{"compound": "oxygen adsorbed on +5%-strained Cu(111) with a subsurface Pd layer", "method": "the mean of r2SCAN and BEEF-vdW", "O adsorption energy at 1/4 ML [eV]": -2.01, "energy of swapping the top two layers under oxygen [eV/atom]": 0.45}
{"compound": "Σ5(310) grain boundary in Mo with P at interstitial site 1 and S at interstitial site 2", "method": "LDA (CP2K, on a learned potential's structure, grid ry: 600, mesh ang: 28, transmission mesh ang: 130)", "specific resistance [fΩ m²]": 1.364}
{"compound": "Ge hopping along Si²⁺-O-C(for Si⁴⁺) at a Si(110)/SiO2 interface, model D (across 18: Si-O-Si 140°)", "method": "hybrid DFT (HSE06)", "formation energy relative to the atom in crystalline Si [eV]": 3.15}
{"compound": "oxygen on a monolayer of Re on Os on Pt(111) at +2% strain", "method": "BEEF-vdW (VASP, free layers: 2, k points: 18, layers: 4)", "O adsorption energy at 1/4 ML [eV]": -3.58, "change in work function at 1/4 ML [eV]": 0.00}